First-principles data

formula & case & theory & remark & E_ad (negative values indicate attraction to the surface) [eV] \\
\hline
SiH2I2 on Si-CH3-terminated α-cristobalite SiO2(101) (4.9 Si-CH3 per nm²) & coverage 0.61 × 10¹⁴ cm⁻², molecular state & ωB97M-V//r2SCAN+rVV10 & not checked against measurements & -0.46 \\